DFT results

[r2SCAN meta-GGA] Pd₁₅InSn₄ (P4/mmm, #123): V_zz(In) = 0.76 ×10²¹ V/m², EFG asymmetry parameter η at the In site = 0.00, magnitude of the In quadrupole coupling constant = 14.2 MHz, highest In NQR frequency = 2.37 MHz